Computed values

With DFT-HSE06, we obtain for barium cadmium arsenide (Ba<sub>2</sub>CdAs<sub>2</sub>) [#36] a calculated band-gap energy of 1.04 eV.
With DD-r2SCANH, we obtain for AsSBr [#2] a calculated band-gap energy of 1.96 eV. When AsSBr (phase not stated) is measured, the optical gap is 2.67 eV (absorption edge).
Calculations on KClF2 [C2/m] with DFT-HSE06 yield a calculated band-gap energy of 5.32 eV.
With r2SCAN+D3(BJ), we obtain for HfTeSe4 [C2/m] a calculated band-gap energy of 0.79 eV.
With rMS-RPBEl, we obtain for ordered TiPtAuIn<sub>0.5</sub>Al<sub>0.5</sub> [#115] a calculated band-gap energy of 0.00 eV.
With HISS, we obtain for W<sub>8</sub>Hg intermetallic [#139] a calculated band-gap energy of 0.00 eV.
Calculations on sodium thallium zinc sulfide (NaTlZnS<sub>2</sub>) [#12] (in the NaTlCdS<sub>2</sub> lattice) with DFT-HSE06 yield a calculated band-gap energy of 2.14 eV.
Calculations on In<sub>2</sub>PBi [#160] (in the In<sub>2</sub>PSb lattice) with HSE03 yield a calculated band-gap energy of 0.00 eV.